We ran DFT-HSE06 on the (Ca_Al–Cu_i) defect complex in α-Al2O3 (in its lowest form at each charge) (remark: the supercell may bias an open shell's anisotropy; not checked against measurements) and found that its ΔE^f (q = +1, E_F = E_v, hydrostatic, ΔV/V_0 = -1.5%) is 574 meV, its ΔE^f (q = +1, E_F = E_v, hydrostatic, ΔV/V_0 = +1.5%) is -560 meV, its strain-induced shift in formation energy under -2% in-plane biaxial strain on (001), q = +1, E_F = E_VBM is 1085 meV, its strain-induced shift in formation energy under +2% in-plane biaxial strain on (001), q = +1, E_F = E_VBM is -804 meV, its E_form(ε = -1%) − E_form(ε = 0), uniaxial σ ∥ [100], q = +1, E_F = E_V, lowest-energy orientation is 173 meV and its E_form(ε = +1%) − E_form(ε = 0), uniaxial σ ∥ [100], q = +1, E_F = E_V, lowest-energy orientation is -160 meV.

When Sb_Y in cubic Y2O3 (in its lowest form at each charge) is calculated with DFT-HSE06 (remark: not checked against measurements), the ΔE_f (q = 0) at a hydrostatic volume change ΔV/V_0 = -1.5% is 32 meV, the ΔE_f (q = 0) at a hydrostatic volume change ΔV/V_0 = +1.5% is -37 meV, the formation energy relative to the unstrained crystal at -2% biaxial strain in the (001) plane, most stable orientation, defect charge 0 is 29 meV, the formation energy relative to the unstrained crystal at +2% biaxial strain in the (001) plane, most stable orientation, defect charge 0 is -63 meV, the change in defect formation energy at -1% strain under uniaxial stress along [110] for charge state 0, most favorable orientation is 6 meV and the change in defect formation energy at +1% strain under uniaxial stress along [110] for charge state 0, most favorable orientation is -14 meV.